PBEsol on r2SCAN+rVV10 geometries predicts that perovskite-type CaTiO3 in which zirconium replaces 5 of the titanium atoms in 8 formula units (one quasi-random cell, stress-free, space group P1, pseudocubic axes a ≤ b ≤ c) (remark: not checked against measurements) has an average calcium Born charge along a of 2.44 e, an average Born dynamical charge of Ca along b of 2.38 e, a Born effective charge along c averaged over all Ca ions of 2.45 e, an average titanium Born charge along a of 5.96 e, an average Born dynamical charge of Ti along b of 5.85 e and a Born effective charge along c averaged over all Ti ions of 5.74 e.